Simulation summary

At the r²SCAN level, Pd4Au3In4 intermetallic [#71] shows an average Bader charge of Pd of -0.33 e, an average Bader charge of Au of -0.58 e and an average Bader charge of In of 0.77 e. According to r²SCAN+U, ZnNi4O5 (zinc nickel oxide) [#71] has a m_h* (∥ a) of 0.62 m_0, an effective mass of holes in the c direction of 3.5 m_0 and a hole effective mass along the b axis of 37 m_0.